Computed values

Task: estimate the binary-encounter-Bethe (BEB) theory on Hartree-Fock orbitals with an ωB97M-V threshold result for gaseous Hf(NMe2)3(NEtMe) (name: tris(dimethylamido)(ethylmethylamido)hafnium) (remark: not checked against measurements; Hartree-Fock's electronic state may differ from DFT's).
Answer: total electron-impact ionization cross section at 8 eV 0.208 Å², total electron-impact ionization cross section at 10 eV 1.29 Å², total electron-impact ionization cross section at 12 eV 2.67 Å², total electron-impact ionization cross section at 15 eV 5.83 Å², total electron-impact ionization cross section at 20 eV 13.7 Å² and total electron-impact ionization cross section at 30 eV 25.7 Å²

Task: estimate the r²SCAN + Boltzmann transport with a constant mean free path result for Ti₆Si₂B in No. 189 (crystal structure from r2SCAN) (remark: not checked against measurements).
Answer: transverse orbital magnetoresistance Δρ/ρ (averaged over three axes, with field times mean free path at 100 T nm) 0.43 %, transverse orbital magnetoresistance Δρ/ρ (averaged over three axes, with field times mean free path at 1000 T nm) 23 %, longitudinal orbital magnetoresistance Δρ/ρ (averaged over three axes, with field times mean free path at 100 T nm) 0.22 % and longitudinal orbital magnetoresistance Δρ/ρ (averaged over three axes, with field times mean free path at 1000 T nm) 11 %

Q: What does HSE06 (relaxed in HSE06) give for a-InGaZnO₄ (cooled at 270 K/ps) with interstitial O (at a site where it rests at charge 0 as a peroxide ion, with O bonded to In at 2.18 Å, In at 2.21 Å, and O bonded to In at 2.11 Å, Fermi level at the conduction band minimum, against ½O2) (remark: a learned potential made the glass; not checked against measurements, and a related check on crystals missed; one site in one model)?
A: The formation energy (charge 0) is 0.91 eV, the formation energy (charge -1) is 0.58 eV and the formation energy (charge -2) is -0.91 eV.

Task: estimate the DFT (r2SCAN) result for a Zn atom (bonded to 4 O; 2.23 Å from the defect) at an O vacancy (charge +2; the missing O was bonded to 2 In and 2 Zn; nearest metals In at 2.2 Å, Zn at 2.2 Å, Zn at 2.2 Å, In at 2.3 Å and Zn at 3.6 Å) in amorphous indium gallium zinc oxide with an atomic ratio of In:Ga:Zn = 5:1:6 (remark: such values missed their lab check; a learned potential made the glass; includes a lasting rearrangement of the glass; the sign means little, as η is near 1).
Answer: quadrupole coupling C_Q of ⁶⁷Zn 17.1 MHz and field-gradient asymmetry η 0.95

Q: What does hybrid DFT (HSE06) give for an in-plane S divacancy in free-standing monolayer 2H-WS₂ (remark: not checked against measurements)?
A: The binding energy (positive if they attract) (between neutral defects) is 0.00 eV.

Q: What does ωB97M-V//ωB97X-D3(BJ) give for gaseous Nb(SH)2 (name: bis(sulfanyl)niobium)?
A: The Nb 4d share of the orbital emptied by vertical ionization is 56 %, the Nb 5s share of the orbital emptied by vertical ionization is 34 %, the S 3p share of the orbital emptied by vertical ionization is 5 % and the root-mean-square radius of the orbital emptied by vertical ionization is 1.6 Å.

Task: estimate the ωB97M-V//ωB97X-D3(BJ) result for the gas-phase ion-pair formation e⁻ + nPrCOOH → nPr⁺ (rearranged) + HOCO⁻ + e⁻ (parent molecule: butyric acid) (remark: not checked against measurements).
Answer: thermochemical threshold energy at 0 K 9.61 eV

Task: estimate the optB88-vdW on rev-vdW-DF2 geometries result for an ordered monolayer of the phosphonic acid C6H6F9O3P (R-PO(OH)2 → RPO3H* + H*, R = 1H,1H,2H,2H-perfluorohexyl, H* on a surface anion) on adsorbate-free α-Al₂O₃(0001) (molecules packed at 2.56 per nm², 1 to a cell) (remark: this kind of calculation missed its lab check; such changes were mostly too negative; protons moved, so the layer isn't quite the equation's product; includes a rearrangement of the surface).
Answer: change in work function on coating (the step in the vacuum level, with no band bending) 0.48 eV

Q: What does r²SCAN ΔSCF on r²SCAN+rVV10 geometries give for a surface O atom (bonded to 3 Mo, and to Al of the adsorbate; 0.2 Å above the adsorbate-free surface's top heavy atom) beside intact adsorbed AlCl3 on (110) surface of molybdenum with a 2×1 superstructure of oxygen in threefold hollows at half-monolayer coverage (adsorbed at an areal density of 0.89/nm²) (remark: its lab check passed, but had no case like this; at best metastable, as a reacted form is lower)?
A: The core-level O 1s binding energy (from the Fermi level, calibrated to one measured line) is 531.09 eV.

Task: estimate the HISS result for Hf at a substitutional site (HfC) in cubic diamond (C) (overall spin moment 1 μB when the defect charge is +1, 0 μB when it is 0) (remark: such barriers missed their lab check, and real ones can be far lower).
Answer: Marcus capture barrier (hole capture at charge 0) 0.15 eV

Task: estimate the r²SCAN-D4//ωB97X-D3(BJ) result for the reaction CoCl(NH₂)(g) → CoCl(g) + NH₂(g) (remark: not checked against measurements; an electronic state is unsure).
Answer: bond dissociation energy at 0 K 3.40 eV

Task: estimate the r²SCAN on PBEsol geometries result for randomly placed Al atoms on Nb sites in Al3Nb in I4/mmm (D022 structure, 12.0 per 100 lattice sites, or 48% of the Nb sites) (remark: a cell changed shape, which a film might not allow).
Answer: rough share of the projected density of states at the Fermi level (on Al) 39 % and rough share of the projected density of states at the Fermi level (on Nb) 61 %

Task: estimate the rev-vdW-DF2 on r²SCAN+rVV10 geometries result for one CO molecule in amorphous SiO₂ (OH/Si = 1/6, modeled as Si₃₆O₇₅H₆) (diffusion bottleneck of a single cell, in an Si6O6 ring, centered 1.93 Å from the closest atom of the guest-free glass, closest contact d(C–O) = 2.47 Å) (remark: not checked against measurements; the glass is a bond-switching model).
Answer: barrier to permeation (highest point of the easiest path through the glass, relative to the free gas) 1.39 eV and barrier to diffusion (highest point of the easiest path through the glass, relative to the lowest site) 1.65 eV

Task: estimate the r²SCAN+rVV10 result for one H2O molecule in amorphous-phase SiO₂ (diffusion bottleneck of a single cell, in an Si11O11 ring, centered 2.18 Å from the closest atom of the guest-free glass, closest contact d(H–O) = 1.71 Å) (remark: this method missed its lab check on average over such films; a learned potential made the glass; a lower path may be missing; the top is approximate, as no saddle converged).
Answer: barrier to permeation (highest point of the easiest path through the glass, relative to the free gas) 0.14 eV, barrier to diffusion (highest point of the easiest path through the glass, relative to the lowest site) 0.73 eV and zero-point correction to the barrier to permeation 0.10 eV

Task: estimate the r²SCAN with HSE06 band edges result for an interstitial H atom (Hᵢ) in C-type Dy₂O₃ (using elemental reference phases for the atomic chemical potentials) (remark: a lower state may be missing; the guest's 4f shell is frozen; not checked against measurements).
Answer: formation energy with Fermi level in mid gap 0.06 eV and most stable charge with Fermi level in mid gap 1 e

Q: What does DFT (r2SCAN) give for the 12 non-hydroxyl O atoms (those within 4 Å of the defect) at interstitial H (charge +1; as a hydroxyl; nearest metals Zn at 2.4 Å, In at 2.5 Å, In at 2.6 Å, In at 2.7 Å and In at 2.7 Å) in amorphous In-Ga-Zn oxide (In:Ga:Zn = 4:1:1) (remark: not checked against measurements; a learned potential made the glass; without the cell's charged background, about 0.2 eV higher per unit of positive charge)?
A: The mean initial-state O 1s binding-energy shift (relative to the same atoms without the defect) is 0.08 eV.